Computed values

Crystal & Symmetry & Functional & Result \\
\hline
Ba3As2P & P-62m & r²SCAN & modulus of rigidity 19 GPa; Young's modulus of elasticity 48 GPa \\
trigonal Zr$_{2}$HfC$_{3}$ & P$\bar{3}$m1 & the Boltzmann equation for a metal (r2SCAN, scaled by Ziman's formula, with PBEsol's spin-orbit correction) & phonon-limited resistivity at 77 K from the Ziman formula (r2SCAN, including any spin-orbit correction) 0.92 μΩ cm \\
SrPdTeO6 & P312 & G₀W₀@r2SCAN (with r2SCAN's spin-orbit coupling added) & calculated minimum direct band gap (G0W0+SOC) 3.70 eV; lowest direct bandgap relative to the fundamental bandgap (one-shot GW with spin-orbit interaction) 0.05 eV \\
orthorhombic MoWZr(013) surface & Imma & r²SCAN & vacuum work function 3.92 eV \\